Calculated properties

Experiment gives unstrained ZnSe (phase not stated) a band gap of 2.8 eV (77 K). r2SCAN gives zinc selenide (space group P3m1, No. 156) (with the lattice vectors of ZnS) a calculated band-gap energy of 2.58 eV.
mBEEF predicts that SnTi2ZrS8 (space group P2/m, No. 10) (ε_biax = +1.5% in the (001) plane, all other strains zero) has a calculated band-gap energy of 0.34 eV.
LDA gives MnTa3 (space group Cmmm, No. 65) (with the lattice vectors of W3Mn) a calculated band-gap energy of 0.00 eV.
LDA gives CaK2H3F (space group Immm, No. 71) ((001) biaxial strain, ε = +1%) a calculated band-gap energy of 2.87 eV.